Computed values

Formula & Symmetry & Theory & Volume [Å³ per atom] \\
\hline
Nb2PtPd & I4/mmm & DFT (LDA) & 15.5 \\